At the LAK on r2SCAN geometries level, an H atom (neighbours In at 1.79 Å (which has 5 O); nearest O at 2.63 and 2.66 Å) at an O vacancy holding one H (charge -1; as H on metal; the missing O was bonded to 1 In, 1 Ga and 1 Zn; nearest metals In at 1.8 Å, Zn at 1.9 Å, Ga at 2.1 Å, In at 2.7 Å and In at 3.5 Å) in non-crystalline InGaZnO4 (remark: such values missed their lab check, which had only other elements; a learned potential made the glass; it may ionize in a larger cell; metals trap two of the electrons, and in HSE06 such forms are almost never as stable as charge +1) shows a C_Q(²H) of 0.061 MHz and an EFG tensor asymmetry of 0.08.

At the DD-PBE0 on r2SCAN geometries level, an extra K atom in organosilicate glass (SiCOH) with one methyl group to three Si (charge +1, mean over cells) (remark: not checked against measurements; the glass is a bond-switching model) shows a diffusion barrier for 10 Å of travel starting at the global-minimum site of 0.50 eV.